First-principles data

Formula; Space group; Theory; Remark; Enthalpy of mixing ΔH_mix from the P4/mmm end members Sr2HfTiO6 and Pb2HfTiO6 [meV atom⁻¹]
HfO6PbSrTi; Pmmm; SevenNet-l3i5 (machine-learned potential); doubtful: the cell and its end members may not have kept one structure; -1.145